We ran DFT-PBE on CaBaOS [R3m, No. 160] and found that its electron effective mass m* is 0.52 m_0.
When GaAlAsP [Pmm2, No. 25] (ε_biax = -1.2% in the (010) plane) is calculated with DFT-PBE, the electron effective mass m* is 0.38 m_0.
We ran DFT-PBEsol on a two-dimensional crystal of GeSn₂S₃Se₃ and found that its electron effective mass m* is 0.30 m_0.
We ran DFT-PBE on La₄Y₂O₉ (lanthanum yttrium oxide) [C2/m, No. 12] (ε_biax = +2% in the (001) plane) (remark: doubtful) and found that its electron effective mass m* is 1.44 m_0.
We ran PBE+D3 on LaAlO₃ (lanthanum aluminum oxide) [Imma, No. 74] (ε_biax = -3% in the (001) plane) and found that its electron effective mass m* is 0.67 m_0.
We ran DFT-PBEsol on orthorhombic Ca₂Si ([010] axis strained by -3%, remaining dimensions unchanged) (remark: doubtful: the gap is so narrow that the bands may be inverted) and found that its electron effective mass m* is 0.17 m_0.
We ran DFT-PBEsol on a two-dimensional crystal of GaIn₃Se₃S (in-plane strain: -0.75%, biaxial) and found that its electron effective mass m* is 0.19 m_0.
When SrZnSn₂O₆ (strontium zinc tin oxide) [R3, No. 146] is calculated with PW91+U, the electron effective mass m* is 0.24 m_0.
We ran PBE+D3(BJ) on Ga₄In₄SSe₇ [P3m1, No. 156] (ε_biax = -0.75% in the (0001) plane) and found that its electron effective mass m* is 0.11 m_0.
When Cu₂ZnTiS₄ (copper zinc titanium sulfide) [I4̄2m, No. 121] is calculated with optB88-vdW, the electron effective mass m* is 1.11 m_0.
We ran DFT-r2SCAN on ordered Cd₀.₇₅Hg₀.₂₅S [P3m1, No. 156] (+2% strain applied along the [112̄0] axis) and found that its electron effective mass m* is 0.11 m_0.
When Ga₂AlP₃ (gallium aluminum phosphide) [Cmc2₁, No. 36] (ε_biax = +2.4% in the (100) plane) is calculated with revPBE, the electron effective mass m* is 0.35 m_0.
We ran MS2 on InAlO₃ (indium aluminum oxide) [I4/mcm, No. 140] and found that its electron effective mass m* is 0.21 m_0.
We ran rSCAN on a two-dimensional crystal of ordered Sn₀.₂₅Ge₀.₇₅Se (remark: doubtful: it relaxed to a cell whose proportions differ from the given one's by over 8%) and found that its electron effective mass m* is 0.50 m_0.
We ran PBEsol+D3(BJ) on ordered MgSe₀.₈Te₀.₂ [I4̄m2, No. 119] and found that its electron effective mass m* is 0.19 m_0.
When Na₂GeO₃ [Cmc2₁, No. 36] (ε_biax = +1.5% in the (001) plane) is calculated with DFT-PBEsol, the electron effective mass m* is 0.42 m_0.
We ran PW91 on ScAlO₃ (scandium aluminum oxide) [R3c, No. 161] and found that its electron effective mass m* is 3.36 m_0.
When LaLuNb₂O₈ (lanthanum lutetium niobium oxide) [I4̄, No. 82] is calculated with DFT-PBE (remark: doubtful), the electron effective mass m* is 2.27 m_0.
We ran mBJ on SnSi2O6 [C2] (on the lattice of Si2GeO6) and found that its electron effective mass m* is 0.71 m_0.
We ran DFT (LDA) on Sn4S5Se3 [P3m1] (+2% biaxial strain in the (0001) plane) (remark: doubtful: the gap is so narrow that the bands may be inverted) and found that its electron effective mass m* is 0.31 m_0.
We ran DFT-PBE on Al₂ScBN₄ [P3m1, No. 156] and found that its electron effective mass m* is 0.80 m_0.
We ran rev-vdW-DF2 on SnGeSSe [Pmc2₁, No. 26] (under biaxial strain of +2% in the (001) plane, other dimensions fixed) and found that its electron effective mass m* is 0.28 m_0.
When In₂GaAlO₆ (indium gallium aluminum oxide) [Cm, No. 8] is calculated with DFT-PBE, the electron effective mass m* is 0.22 m_0.
When GeSi2O6 [C222] is calculated with DFT-PBE, the electron effective mass m* is 0.54 m_0.
When Al2B2N3As [Pmm2] (at 2 GPa) is calculated with rVV10, the electron effective mass m* is 0.32 m_0.
We ran DFT (LDA) on PbGe₄STe₄ [R3m, No. 160] and found that its electron effective mass m* is 0.24 m_0.
When PbSnO₃ (lead tin oxide) [P4mm, No. 99] (with the lattice vectors of PbTiO₃) is calculated with DFT-PBEsol, the electron effective mass m* is 0.32 m_0.
We ran DFT-PBE on SnGeSi2O8 [Immm] (+4.5% shear strain between [001] and [100]) and found that its electron effective mass m* is 0.31 m_0.
When delafossite CuRhO2 [R-3m] (+1.6% uniaxial strain along [1-100], other dimensions held) is calculated with DFT-r2SCAN (remark: doubtful), the electron effective mass m* is 0.57 m_0.
When AlGaB₂N₄ [P6̄m2, No. 187] (pressure: 4 GPa) is calculated with DFT (LDA), the electron effective mass m* is 0.58 m_0.
When MgZnAl₄O₈ (magnesium zinc aluminum oxide) [F4̄3m, No. 216] is calculated with DFT-PBEsol, the electron effective mass m* is 0.36 m_0.
We ran DFT-PBE on S3MoO12 [R-3] and found that its electron effective mass m* is 1.25 m_0.